First-principles data

Calculations on Rb2Na2Pb4Sb3As in Cm with PBEsol yield a mean distance from As to its 3 nearest neighbours of 2.850 Å and a mean distance from Sb to its 3 nearest neighbours of 2.987 Å.